| formula | symmetry | system | functional | nearest-neighbor Ru-As distance (charge state -2) [Å] | Ru displacement from the ideal lattice site, charge state -2 [Å] |
|---|---|---|---|---|---|
| luzonite Ga0.75Al0.25As | P-43m, #215 | Ru atom occupying a Ga lattice site, ordered phase of the alloy | DFT-HSE06 | 2.43 | 0.00 |
| ordered In0.25Al0.75As | P-43m, #215 | Ru atom occupying an In lattice site, ordered phase of the alloy | DD-RSH-CAM | 2.48 | 0.00 |